We ran r²SCAN on an Y4CN(011) slab in Imma (terminated by half a plane of C over 3 Y) and found that its vacuum work function is 4.0 eV.
When a SrPdAs(10-10) slab in P63/mmc (terminated by As (out of PdAs) over Pd (out of PdAs) and 2 Sr) is calculated with r²SCAN, the vacuum work function is 4.7 eV.
We ran r²SCAN on a ThPtIn(0001) slab in P-62m (terminated by Pt2In3 over Th3Pt) and found that its vacuum work function is 4.4 eV.
When a Nd10Au3As8O10(213) slab in I4/m (terminated by Au over As) is calculated with r²SCAN, the vacuum work function is 3.8 eV.
We ran r²SCAN on a Sr6Mg23(100) slab in Fm-3m (terminated by 4 Mg over 4 Mg and Sr) and found that its vacuum work function is 3.4 eV.
When a Cu3SnO4(110) slab in Cm (terminated by half a plane of Cu over O) is calculated with r²SCAN, the vacuum work function is 5.7 eV.
When an Y2ScMgO(110) slab in P4/mmm (terminated by half a plane of Y over ScMgO) is calculated with r²SCAN, the vacuum work function is 3.1 eV.
When a CoPt3(100) slab in Pm-3m (terminated by 2 Pt over CoPt) is calculated with r²SCAN, the vacuum work function is 5.4 eV.
When an AgCuCdSnSe4(110) slab in I-4 (terminated by CuSnSe2 over Se) is calculated with r2SCAN+rVV10, the vacuum work function is 5.0 eV.
We ran r²SCAN on a KV4O8(001) slab in I4/m (terminated by KV4O8 over KV4O8) and found that its vacuum work function is 4.4 eV.
When a Hf2Ni3Si4(001) slab in Cmce (terminated by Si over Hf) is calculated with r²SCAN, the vacuum work function is 4.3 eV.
When a CsCl-type TiFe(110) slab (terminated by TiFe over TiFe) is calculated with r²SCAN, the vacuum work function is 4.5 eV.
We ran r²SCAN on a U3Fe4Ge4(001) slab in Immm (terminated by UGe2 over U) and found that its vacuum work function is 4.2 eV.
When a Sc8RhPd2(100) slab in C2/m (terminated by Sc over Pd, Sc and Sc) is calculated with r²SCAN, the vacuum work function is 3.5 eV.
When a LuCu2O4(110) slab in I41/a (terminated by O over 2 Cu) is calculated with r²SCAN, the vacuum work function is 5.6 eV.
We ran r²SCAN on a PrCuAl3(101) slab in I4mm (terminated by Pr over Al and Al) and found that its vacuum work function is 2.4 eV.